Simulation summary

When the reaction SiH3* + H* → SiH2* + H2(g) (elimination from an adsorbed fragment; the group's H leaves with the other site's H, and its Si atom bonds to that site) at two neighbouring atoms of a step's edge (C-SiH3 and C-H) on 4H-polytype SiC, (0001) surface with bilayer steps, remaining dangling bonds terminated by H (2.62 nm² surface cell) is calculated with transition-state theory on HSE06-D3(BJ)//r2SCAN+rVV10 (remark: not checked against measurements), the log10 of the rate constant in s⁻¹ from the start of the path at 1100 °C is 1.2, the log10 of the rate constant in s⁻¹ from the start of the path at 1350 °C is 3.2 and the log10 of the rate constant in s⁻¹ from the start of the path at 1600 °C is 4.6.

When a freestanding (010)-oriented monoclinic HfO2 (P21/c) thin film with a thickness of 8 cation layers (bare surfaces) is calculated with r2SCAN+rVV10 (remark: not checked against measurements), the vertical distance from cation layer 1 to cation layer 2, counted from the surface and averaged over the upper and lower faces is 2.381 angstrom, the vertical distance from cation layer 2 to cation layer 3, counted from the surface and averaged over the upper and lower faces is 2.634 angstrom, the vertical distance from cation layer 3 to cation layer 4, counted from the surface and averaged over the upper and lower faces is 2.579 angstrom and the vertical distance from cation layer 4 to cation layer 5, counted from the surface and averaged over the upper and lower faces is 2.602 angstrom.